DFT results

r2SCAN meta-GGA predicts that C_O in a-Al₂O₃ between molybdenum electrodes with (110) surfaces (outermost electrode layer at interface 1, site coordinated by 1 Al + 3 Mo, 8.9×10¹³ cm⁻²) (remark: one site in one model; the defect moves or rebonds away from this site) has a length of the shortest bond formed by the C atom, with Mo of 1.94 angstrom and a Bader effective charge of the C atom (negative = electrons gained) of -1.45 e.